With HSE12s, we obtain for InAl5P4As2 (P3m1, no. 156) (keeping the InAl5P4Sb2 lattice) a calculated smallest direct gap of 1.616 eV. With PBEsol, we obtain for GeSiO4 (Cmmm, no. 65) a lowest optical phonon at the zone centre (negative if imaginary) of 174.7 cm⁻¹, a mean lattice thermal conductivity at 300 K of 50.21 W/(m K) and a mean lattice thermal conductivity at 300 K with a single isotope of each element of 52.62 W/(m K). With optPBE-vdW, we obtain for NbNi3 (Pm-3m, no. 221) a density of states within about 0.2 eV of the Fermi level of 1.943 states/eV per atom, a mean Fermi velocity of 1.478 10⁵ m/s, a spin polarisation near the Fermi level of 27.39 % and a largest spin moment on one atom of 0.241 μB. Calculations on Hg7S2Te5 (R3m, no. 160) with PET-MAD-S 1.6 (machine-learned potential) (remark: without LO-TO splitting) yield a highest zone-center phonon of 243 cm⁻¹. With LDA, we obtain for Sc2ZnO4 (R3m) a calculated band gap of 2.67 eV. With BEEF-vdW, we obtain for Ba2SeH2 (I4/mmm, no. 139) a volume of 25.1 Å³ per atom. With LDA, we obtain for ScIn2 (P6/mmm) a density of states within about 0.2 eV of the Fermi level of 0.498 states/eV per atom and a mean Fermi velocity of 4.818 10⁵ m/s. With HSE06+D3(BJ), we obtain for Sn2ZrS3Se3 (P3m1) (at 2 GPa) a calculated band gap of 1.01 eV.